formula, system, method, remark, result
the reaction Ru(dmbd)(CO)3* → Ru(CO)3* + dmbd* on Ru(0001) precovered with 7.5 NH per nm², "1.59 nm² cell, dmbd: 2,3-dimethylbutadiene", harmonic transition-state theory on RPBE//rev-vdW-DF2, "a lower path may have been missed; only an estimate, as no saddle converged; may be too fast, as any rise to the separated fragments isn't counted; the reactant is unbound in this method, so this means little", log10 of the forward rate constant in s⁻¹ (200 °C) 12.9; log10 of the forward rate constant in s⁻¹ (300 °C) 13.1; log10 of the forward rate constant in s⁻¹ (400 °C) 13.1
scission of surface-bound CH2OH into surface-bound CH2 and OH on Mo(111), -, harmonic transition-state theory on rev-vdW-DF2, this method missed its lab check on barriers, "log10 of the forward rate constant in s⁻¹ (200 °C) 9.9; log10 of the forward rate constant in s⁻¹ (300 °C) 10.5; log10 of the forward rate constant in s⁻¹ (400 °C) 11.0; log10 of the backward rate constant in s⁻¹ (300 °C, per site at unit coverages) -1.9"